Simulation summary

## CsRbH2 in R-3m, (11-20) surface, 10.7 Å film
RPBE results
remark: doubtful: it includes the strain energy of another functional's geometry
surface energy: 0.16 J/m2

## Al3GaO6 in R3, neutral V(Ga) defect, supercell size: 40 atoms
r2SCAN results
net spin moment of the cell: 2.999 μB
largest spin moment on one atom: 0.561 μB

## Al2CuAg in R3m
PW91 results
density of states within about 0.4 eV of the Fermi level: 0.318 states/eV per atom

## HgCs2GeCl6 in Amm2, neutral Hg(i) defect, 30 atoms per supercell, pure elements as reference
PBEsol results
defect formation energy: 1.35 eV

## rock salt ZnO(001) in Fm-3m, thickness t = 6.4 Å
LDA (VWN) results
calculated smallest direct gap: 2.247 eV
lab value: bulk ZnO (P63mc): band gap = 3.3 eV (298 K)

## Ga3In3PAs5 in Pmm2
r2SCAN results
energy of formation: -0.40 eV/atom

## GeSi2 in P-3m1, biaxial ε_∥ = +1% in (0001) ∥ {111}_cubic
PBEsol results
lattice constant a: 3.934 Å
lattice constant c: 9.513 Å

## MnPSe3 in R-3, sheet, 2 layers
LDA results
remark: not the ground state
net moment: 0.89 μB/atom